HfTaTi2O8 (C2/m) by LDA → total magnetic moment per atom 0.07 Bohr magnetons per atom
Ni-Rh-Pd compound NiRh₇Pd₂ (C2), +0.8% (001) biaxial strain by HSE06 → calculated band gap Eg 0.00 eV
Sc3Li4Si4 (Immm) by r2SCAN → near-Fermi-level density of states (DOS, window half-width ≈ 0.4 eV) 0.242 states/eV per atom
Ti-Pd-Au compound TiPdAu (I4mm) by HSE06 (remark: doubtful: it includes the strain energy of another functional's geometry) → ΔEf -0.68 eV/atom
Y-Pd-Al compound Y₃Pd₂Al₇ (R-3m), +1% uniaxial deformation along [0001] by MACE-MPA-0 (machine-learned potential) → strain energy 0.809 meV per atom, stress along the uniaxial loading direction (positive for tension) 1.343 GPa
beryllium cadmium mercury selenide (BeCdHgSe₃) (P3m1), lattice fixed to that of BeCdHgS₃ by r2SCAN → mean nearest-neighbour distance 2.332 angstrom, d_avg (Se site to first-shell neighbours) 2.397 angstrom
C₃I₆ (P-1) by SOGGA → calculated direct band gap 0.790 eV
TaWNb2Si4P4 (I4mm) by SG4 → near-Fermi-level density of states (DOS, window half-width ≈ 0.4 eV) 0.238 states/eV per atom
ordered Ba₀.₅Sr₀.₅In₂O₄ (Pm), pressurized to 12 GPa by r2SCAN → average electron effective mass 0.34 m₀
cesium uranium fluoride (CsUF₆) (R-3) by SevenNet-0 (machine-learned potential) → C44 6.83 GPa, VRH Poisson's ratio 0.253, polycrystalline P-wave velocity 2.528 km s⁻¹, transverse acoustic velocity vT in polycrystalline form 1.454 km s⁻¹, Debye temperature from elastic constants 174.5 K
RuW₃Ni₂Cu₂Al₈ (Fmmm) by r²SCAN+rVV10 → volume per atom 13.5 A^3/atom
Rh-Co-Bi compound Rh₂CoBi (I4/mmm), FM configuration by LDA → near-Fermi-level density of states (DOS, window half-width ≈ 0.4 eV) 0.955 states/eV per atom, spin polarization near the Fermi level -41.36 %, maximum local spin moment 1.542 Bohr magnetons
TaReGe (P-62m), on the lattice of TaCrGe by PBEsol → mean nearest-neighbour distance 2.500 angstrom, average distance from the Re site to its 4 nearest neighbors 2.456 angstrom
ruthenium niobium chromium nitride (RuNb₃CrN₅) (Imm2) by SevenNet-l3i5 (machine-learned potential) → lowest ω_opt(Γ) (< 0 if imaginary) -161.1 cm-1
Zn₂OS (I-42d) by PBEsol → volume per atom 15.1 A^3/atom
Cs₃SO₄F (P-43m) by HSE06 → bulk modulus 25 GPa